Simulation summary

[LDA] MgGaInO4 (No. 160), neutral magnesium self-interstitial (Mg_i), 28-atom supercell, referenced to the pure elements (remark: doubtful: it includes the strain energy of another functional's geometry): formation enthalpy = 1.7 eV
[optB88-vdW] Ti2SiGe (No. 187), neutral carbon interstitial (C_i), 36-atom supercell, referenced to the pure elements (remark: doubtful: it includes the strain energy of another functional's geometry): formation enthalpy = 0.3 eV